Task: estimate the RPBE//r2SCAN+rVV10 result for the etch step *Zr + *OH + HBr(g) → *Zr-Br + H2O(g) (HBr turning OH into H2O; once the site has reacted with 1 HBr) on bare m-ZrO2(001) (in-plane cell area of 1.07 nm²) (remark: not checked against measurements; a lower path may exist; other bonds change too; the barrier may be largely the molecule's release from another site; the path doesn't form the gaseous product; the surface is metastable, as it has a lower form).
Answer: reverse barrier (from the adsorbed products) 1.52 eV and overall barrier (largest rise from any state to a later one, desorption included) 0.82 eV

Task: estimate the r2SCAN+rVV10//rev-vdW-DF2 result for F loss from NbF5* to give NbF4* and F* on the Si-terminated (10-12) facet of NbSi2 already carrying 5.2 I adatoms per nm² (A = 1.53 nm²) (remark: the same calculation in rev-vdW-DF2 missed its lab check on clean surfaces' barriers; the saddle is mainly another motion than the bond's breaking; it binds differently on the clean surface).
Answer: energy of the transition state less that on the clean surface, both relative to the gas 0.73 eV

Task: estimate the rev-vdW-DF2 result for CH2C(CH2)NCCH2* → CH2CNCCH2* + CH2* on Co/Si-terminated CoSi2(110).
Answer: C-C distance in the transition state (breaking bond) 2.17 Å, magnitude of the transition state's imaginary frequency (rigid slab) 266 cm-1, net Bader charge on the adsorbate in the transition state -2.44 e and zero-point correction to the forward barrier -0.11 eV

Task: estimate the rev-vdW-DF2 on r2SCAN+rVV10 geometries result for the reaction Y-O + H2 → Y-H + H-O of one molecule with one Y-O bond in amorphous Y2O3 (mean over 2 typical bonds) (remark: the same calculation in r2SCAN+rVV10 missed its lab check on reaction energies; a learned potential made the glass; the search is unsure in glasses with a metal; many such bonds gave no path; at some sites the attacked bond doesn't fully break).
Answer: reaction energy (from the free gas and the empty glass, negative if favourable) 1.02 eV

Task: estimate the PBE0-D3(BJ)//ωB97X-D3(BJ) result for the gas-phase ion-pair formation e⁻ + PH(NMe2) → PH⁻ + NMe2⁺ (rearranged) + e⁻ (remark: not checked against measurements).
Answer: thermochemical threshold energy at 0 K 7.81 eV

Task: estimate the LAK on r2SCAN geometries result for an O atom (bonded to 3 Ga; 1.94 Å from the defect) at an O vacancy (charge +2; the missing O was bonded to 3 Ga; nearest metals Ga at 1.9 Å, Ga at 2.1 Å, Ga at 2.4 Å, Ga at 3.5 Å and Ga at 3.5 Å) in a-Ga2O3 (remark: such values missed their lab check; a learned potential made the glass).
Answer: quadrupole coupling C_Q of ¹⁷O 5.53 MHz

Task: estimate the result of a mean-field microkinetic model on RPBE//rev-vdW-DF2 (worse than guessing on published processes) for the thermal Mo ALD recipe on Mo(111) with the acetylacetonate MoO2(C5H7O2)2 dosed first and H2O second (doses: 10 Pa for 2 s then 100 Pa for 10 s, with 5 s purges, acac: acetylacetonate) (remark: this model missed its lab check; the precursor already loosens a ligand as it lands; the model has no sink for the precursor's carbon, so any that stays limits growth; a real surface may go on oxidising; saturation is unsure, as dense layers rebuild the surface; no growth of Mo, with solid Mo4O11 favoured; that may be false, as this functional puts deposition too far uphill; the outcome rests on a by-product's vapour pressure, which is very unsure).
Answer: net Mo growth per cycle (300 °C) -0.062 atoms/nm²

Task: estimate the r2SCAN+rVV10 result for the etch step (*C)3CH + H(g) → (*C)2CH2 + *C• (H• breaking the C-C back bond) on diamond(111) bearing one H atom on each of its top C atoms (in-plane cell area of 0.88 nm²).
Answer: zero-point correction to the activation barrier (from the adsorbed state) 0.06 eV, zero-point correction to the transition-state energy (relative to the separated reactants) 0.08 eV, zero-point correction to the adsorption energy before reaction 0.01 eV and zero-point correction to the reaction energy (from the separated reactants to the product) 0.29 eV

Q: What does r2SCAN on r2SCAN+rVV10 geometries give for a Sn atom (in C6H18N3Sn; bonded to 3 N, and to Ge of the surface) of the adsorbed product of the step Sn(NMe2)4 → Sn(NMe2)3* + NMe2* on clean Ge(100)-p(2×2) surface with asymmetric dimers (areal coverage of 0.78 per square nanometer) (remark: the product may have lower forms; less sure, as electrons probably drifted into a level that the hole pulls down)?
A: The Bader charge of Sn (with the core hole, counting its charge) is 1.39 e and the adsorbate's gain of Bader electrons with the core hole (which overstates the charge transfer) is 0.55.

Q: What does LAK with a full core hole on r2SCAN geometries give for an O atom (neighbours Ga at 1.87 Å (which has 4 O), In at 2.15 Å (5 O), In at 2.18 Å (6 O); 2.6 Å from the defect) at an O vacancy (charge +2; the missing O was bonded to 1 In and 2 Ga; nearest metals Ga at 2.2 Å, In at 2.3 Å, Ga at 2.4 Å, Ga at 3.4 Å and Zn at 3.5 Å) in amorphous In-Ga-Zn-O (In:Ga:Zn = 2:3:1) (broadening = 1 eV, energy calibrated to expt. ZnO peak) (remark: not checked against measurements; a learned potential made the glass)?
A: The peak cross-section of the O K-edge absorption (1st of 2 peaks) is 1.31 Mb and the peak cross-section of the O K-edge absorption (2nd of 2 peaks) is 0.82 Mb.

Q: What does r²SCAN give for a Zn atom (bonded to 4 O; 3.83 Å from the defect) at an O vacancy (charge 0; the missing O was bonded to 4 In; nearest metals In at 1.6 Å, In at 1.9 Å, In at 2.0 Å, In at 2.7 Å and In at 3.6 Å) in amorphous In-Ga-Zn-O (In:Ga:Zn = 4:1:1) (remark: not checked against measurements; a learned potential made the glass; with the core hole its sign may differ)?
A: The initial-state Zn 1s binding-energy shift (relative to its element's mean in the defect-free film) is 0.02 eV and the initial-state Zn 1s binding-energy shift (relative to the same atom without the defect) is 0.03 eV.

Task: estimate the r2SCAN molecular dynamics result for a recoiling Al atom in Al2O3 (corundum structure, bonded to 6 O, 190-atom cell at 0 K, kicked about 3° off [000-1], 61° from pointing at a bonded neighbour, on a line that passes 0.2 Å from the Al atom 3.8 Å ahead).
Answer: greatest kinetic energy of any other atom (after a recoil of 4.8 eV) 0.2 eV, greatest kinetic energy of any other atom (after a recoil of 5.76 eV) 0.2 eV, greatest kinetic energy of any other atom (after a recoil of 6.91 eV) 0.4 eV, greatest kinetic energy of any other atom (after a recoil of 8.29 eV) 0.5 eV, greatest kinetic energy of any other atom (after a recoil of 9.95 eV) 0.8 eV and greatest kinetic energy of any other atom (after a recoil of 11.9 eV) 1.3 eV

Task: estimate the HSE06 ΔSCF on r2SCAN+rVV10 geometries result for a C atom (in C2H5OSb; bonded to 2 H, O and C) of the adsorbed product of the step O-Sb(OEt)2* + H → O-Sb(OEt)* + EtOH (earlier: Sb(OEt)3 binds at O-H and loses OEt as EtOH) on α-cristobalite SiO2(101) with 4.9 Q³ silanols/nm² (areal coverage of 0.61 per square nanometer) (remark: not checked against measurements; the product may have lower forms; less sure, as electrons probably drifted into a level that the hole pulls down).
Answer: core-level C 1s binding-energy shift (relative to C bonded to 2 H, O and C in gaseous Sb(OEt)3) -0.37 eV

Q: What does PW6B95-D3(BJ)//ωB97X-D3(BJ) give for the gas-phase insertion Nb(CH3)3Cl2 + SiF2 → Nb(SiF2CH3)(CH3)2Cl2 (remark: the same calculation in ωB97M-V missed its lab check on activation energies)?
A: The activation enthalpy at 298 K (from separated reactants, singlet path) is -10.6 kJ/mol.

Task: estimate the DD-RSH-CAM result for a lithium-on-indium substitution (Li_In) in InAlP2 (No. 115) (remark: this charge state isn't settled).
Answer: distance from the Li atom to its nearest neighbour, P (charge +4) 2.54 Å and displacement of the Li atom from the lattice site (charge +4) 2.48 Å

Q: What does HSE06 give for N_O near the a-Al2O3/a-InGa3Zn2O8 interface (interface 1, depth 1.2 Å into a-Al2O3, CN(Al) = 2, CN(Ga) = 1) (remark: one site in one model; not converged with the cell's size; this method missed its lab check)?
A: The effective correlation energy U (charge +1) is 0.51 eV and the effective correlation energy U (charge 0) is 0.04 eV.